Simulation summary

[MACE-MPA-0 (machine-learned potential)] CoNi2Pd2 (I4/mmm): elastic constant C44 = 111.3 GPa, polycrystalline Poisson's ratio ν (Hill average) = 0.321, polycrystalline P-wave velocity = 5.387 km/s, polycrystalline shear wave velocity = 2.766 km/s, Debye temperature from elastic constants = 393.3 K
[DFT-r2SCAN] IrRh3 (Pm-3m): elastic constant C44 = 216.7 GPa, polycrystalline Poisson's ratio ν (Hill average) = 0.253, polycrystalline P-wave velocity = 6.064 km/s, polycrystalline shear wave velocity = 3.489 km/s, Debye temperature from elastic constants = 479.9 K